protolytic elimination of H₂ from SiH₂Cl₂ + CH₃SH to form SiHCl₂SCH₃ in the gas phase; transition-state theory with Eckart tunneling on r²SCAN-D4//ωB97X-D3(BJ) (remark: the same calculation in ωB97M-V missed its lab check on rates); log₁₀[k_∞(100 °C)/(cm³ molec⁻¹ s⁻¹)] -35.0; log₁₀[k_∞(200 °C)/(cm³ molec⁻¹ s⁻¹)] -30.8; log₁₀[k_∞(300 °C)/(cm³ molec⁻¹ s⁻¹)] -27.9; log₁₀[k_∞(400 °C)/(cm³ molec⁻¹ s⁻¹)] -25.8
gas-phase oxidative addition of CH₃CH₂I to CoH(PF₃)₃ to form CoH(C₂H₅)I(PF₃)₃; transition-state theory with Eckart tunneling on r²SCAN-D4//ωB97X-D3(BJ) (remark: the same calculation in ωB97M-V missed its lab check on rates; may be far slower at low pressure; backside and radical paths weren't searched); log₁₀[k_∞(100 °C)/(cm³ molec⁻¹ s⁻¹)] -18.4; log₁₀[k_∞(200 °C)/(cm³ molec⁻¹ s⁻¹)] -17.9; log₁₀[k_∞(300 °C)/(cm³ molec⁻¹ s⁻¹)] -17.5; log₁₀[k_∞(400 °C)/(cm³ molec⁻¹ s⁻¹)] -17.2
exchange reaction IrCl₃(g) + SiH₂I₂(g) → IrCl₂I(g) + SiH₂ClI(g); transition-state theory with Eckart tunneling on PBE0-D3(BJ)//ωB97X-D3(BJ) (remark: not checked against measurements; overstated, as the saddle lies below the reactants; strong spin-orbit coupling is left out); log₁₀[k_∞(100 °C)/(cm³ molec⁻¹ s⁻¹)] -9.8; log₁₀[k_∞(200 °C)/(cm³ molec⁻¹ s⁻¹)] -10.1; log₁₀[k_∞(300 °C)/(cm³ molec⁻¹ s⁻¹)] -10.9; log₁₀[k_∞(400 °C)/(cm³ molec⁻¹ s⁻¹)] -11.5
exchange reaction RuOF₄(g) + BCl₃(g) → RuOClF₃(g) + BCl₂F(g); transition-state theory with Eckart tunneling on r²SCAN-D4//ωB97X-D3(BJ) (remark: not checked against measurements; part of the path wasn't followed, so the barrier may be higher); log₁₀[k_∞(100 °C)/(cm³ molec⁻¹ s⁻¹)] -17.6; log₁₀[k_∞(200 °C)/(cm³ molec⁻¹ s⁻¹)] -16.9; log₁₀[k_∞(300 °C)/(cm³ molec⁻¹ s⁻¹)] -16.4; log₁₀[k_∞(400 °C)/(cm³ molec⁻¹ s⁻¹)] -16.1
protolytic elimination of HCl from HfCl₄ + HBr to form HfBrCl₃ in the gas phase; transition-state theory with Eckart tunneling on r²SCAN-D4//ωB97X-D3(BJ) (remark: the same calculation in ωB97M-V missed its lab check on rates); log₁₀[k_∞(100 °C)/(cm³ molec⁻¹ s⁻¹)] -14.5; log₁₀[k_∞(200 °C)/(cm³ molec⁻¹ s⁻¹)] -14.1; log₁₀[k_∞(300 °C)/(cm³ molec⁻¹ s⁻¹)] -13.8; log₁₀[k_∞(400 °C)/(cm³ molec⁻¹ s⁻¹)] -13.6
protolytic elimination of HF from RuO(OH)₂F₂ + H₂O to form RuO(OH)₃F in the gas phase; transition-state theory with Eckart tunneling on PBE0-D3(BJ)//ωB97X-D3(BJ) (remark: the same calculation in ωB97M-V missed its lab check on rates); log₁₀[k_∞(100 °C)/(cm³ molec⁻¹ s⁻¹)] -17.0; log₁₀[k_∞(200 °C)/(cm³ molec⁻¹ s⁻¹)] -16.3; log₁₀[k_∞(300 °C)/(cm³ molec⁻¹ s⁻¹)] -15.9; log₁₀[k_∞(400 °C)/(cm³ molec⁻¹ s⁻¹)] -15.5
insertion reaction Pt(CH₃)₂(CO)₂ + SiCl₂ → Pt(SiCl₂CH₃)(CH₃)(CO)₂ in the gas phase; transition-state theory with Eckart tunneling on r²SCAN-D4//ωB97X-D3(BJ) (remark: the same calculation in ωB97M-V missed its lab check on rates; overstated, as the saddle lies below the reactants; may be far slower at low pressure); log₁₀[k_∞(100 °C)/(cm³ molec⁻¹ s⁻¹)] -11.2; log₁₀[k_∞(200 °C)/(cm³ molec⁻¹ s⁻¹)] -12.1; log₁₀[k_∞(300 °C)/(cm³ molec⁻¹ s⁻¹)] -12.7; log₁₀[k_∞(400 °C)/(cm³ molec⁻¹ s⁻¹)] -13.1
gas-phase ligand exchange Ni(allyl)Cp + BCl₃ = NiClCp + BCl₂CH₂CHCH₂; transition-state theory with Eckart tunneling on r²SCAN-D4//ωB97X-D3(BJ) (remark: not checked against measurements; spin-contaminated; needs a change of spin, so may be far slower); log10 of the high-pressure rate constant k_∞ (cm³ molecule⁻¹ s⁻¹) on the singlet potential energy surface at T = 100 °C -22.5; log10 of the high-pressure rate constant k_∞ (cm³ molecule⁻¹ s⁻¹) on the singlet potential energy surface at T = 200 °C -20.9; log10 of the high-pressure rate constant k_∞ (cm³ molecule⁻¹ s⁻¹) on the singlet potential energy surface at T = 300 °C -19.9; log10 of the high-pressure rate constant k_∞ (cm³ molecule⁻¹ s⁻¹) on the singlet potential energy surface at T = 400 °C -19.1